DFT results

theta-Al2O3 was studied in r²SCAN, where its E_f equals -3.3 eV/atom. In experiments on Al2O3 (corundum (α), R-3c), the formation enthalpy is -399.09 kcal/mol (298 K). Within GGA-PBE, MgZn2Cd3O6 [P3m1, No. 156] is found to have an E_f of -1.4 eV/atom.